Calculated properties

At the LDA level, NbNi3 [Fmmm] shows an electronic density of states near the Fermi level (within about 0.4 eV) of 0.500 states/eV per atom.
According to PBEsol, MnCoAl4 [P4/mmm] has an electronic density of states near the Fermi level (within about 0.4 eV) of 0.483 states/eV per atom, a spin polarisation in the vicinity of the Fermi level of -56.24 %, a highest Γ-point phonon frequency of the simulation cell of 447.5 cm⁻¹ and a maximum site-projected spin moment of 0.857 μ_B.
At the TM level, CaAl2Ge2 [C2/m] shows an electronic density of states near the Fermi level (within about 0.4 eV) of 0.125 states/eV per atom.
At the PBEsol level, ordered In0.5Al1.5BAs3 [P3m1] (in the InAl3B2P6 lattice) shows an electronic density of states near the Fermi level (within about 0.4 eV) of 0.087 states/eV per atom.
According to HSE06, GaIn3As4 [P2/m] has an electronic density of states near the Fermi level (within about 0.4 eV) of 0.326 states/eV per atom and a highest Γ-point phonon frequency of the simulation cell of 193.3 cm⁻¹.
At the BLYP level, YNi4Sn [Cmmm] shows an electronic density of states near the Fermi level (within about 0.4 eV) of 0.786 states/eV per atom.
At the HSE06 level, NaAuF2 [P21/m] shows an electronic density of states near the Fermi level (within about 0.4 eV) of 0.166 states/eV per atom.
According to r2SCAN, Ti3CuRh2 [P4/mmm] has an electronic density of states near the Fermi level (within about 0.4 eV) of 1.079 states/eV per atom and a highest Γ-point phonon frequency of the simulation cell of 273.9 cm⁻¹.